With the study of doping limits (r2SCAN, against HSE06's band edges), we obtain for Na2MgTe2 (Ibam) an E_CBM − E_pin for n-type doping of 0.337 eV.
Calculations on Ba2NbO(PO4)2F (P21) with DFT-r2SCAN yield an enthalpy of formation of -3.07 eV/atom.
Calculations on Ti3NbN4 (Pm-3m, #221) with DFT-r2SCAN yield a D_calc of 6.18 g/cm3, a ΔE vs. competing phases of 61 meV per atom, an E_coh per atom of 6.68 eV/atom and a density of states at the Fermi level of 0.43 per eV per atom.
Calculations on Hf5O2 (C2/c, #15) with DFT-r2SCAN yield a degree of elongation of the equilibrium particle shape of 1.03, a flatness of the minimum-surface-energy crystal shape of 1.02, a proportion of the equilibrium particle surface occupied by the dominant facet type of 25 %, a weighted surface energy γ̄ (Wulff shape) of 1.957 J/m², an energy of formation for a particle 5 nanometres in size of -1.386 eV/atom and a Wadell sphericity of the Wulff polyhedron of 0.94.